DFT results

| Formula | Space group | System | Theory | Remark | Result |
|---|---|---|---|---|---|
| ordered InBr0.5I0.5 | Amm2, no. 38 | two-dimensional crystal, 1 layer | rev-vdW-DF2 | doubtful | ionization potential 4.83 eV |
| NbCo2 | I41/amd, no. 141 | Co-site Mn, under -1% of biaxial strain in the (001) plane, 25% Mn | DFT-PBE | - | a-axis length 4.703 Å; lattice constant c 6.866 Å; average distance from the impurity site to the 6 nearest atoms 2.368 Å; relative change in volume per atom 1.137 % |
| Cd2ZnTe3 | Imm2, no. 44 | - | SevenNet-0 (machine-learned potential) | - | V/N 34.0 Å³ per atom |
| Ga6N5As | P3m1 | neutral Ga vacancy (site 6 of 6), 36-atom cell | DFT-PBEsol | doubtful: the result may have an error that comes from the set-up or the analysis | average outward relaxation of the first-neighbor shell around the defect 0.047 Å |
| C | - | P on a lattice site in a sheet, 1 in 32 | DFT-PBEsol | doubtful | substitution energy E_sub 2.86 eV |
| ThIrGa | P31m, no. 157 | neutral Th vacancy defect, 27-atom cell | DFT-r2SCAN | - | average outward relaxation of the first-neighbor shell around the defect -0.022 Å; maximum host-atom displacement Δr_max 0.146 Å |
| IrO2 | P42/mnm, no. 136 | (100) surface plane, 11.3 Å film | DFT (LDA) | - | DOS within ~0.2 eV of EF 0.807 states/eV per atom |
| AuCu2Sn3 | C2/m, no. 12 | (110) surface plane, 8.2 Å film | DFT (LDA) | - | vacuum work function 4.53 eV |
| ZrO2 | - | (100)-oriented film, about 8 Å thick, with Se for the outermost O | DFT-PBEsol | - | ionization potential 6.43 eV |
| GaP | - | (110)-oriented film, about 10 Å thick | r²SCAN+D3(BJ) | - | ionization potential 5.60 eV |
| La2ScAlO6 | R-3 | - | optB88-vdW | - | V/N 12.3 Å³ per atom |
| MgZnO2 | P3m1 | F substituting for O (next to 1 Mg and 3 Zn), 8.33% F | DFT-PBE | - | a-axis length 3.322 Å; lattice constant c 5.271 Å; average distance from the impurity site to the 4 nearest atoms 2.209 Å; relative change in volume per atom 2.852 % |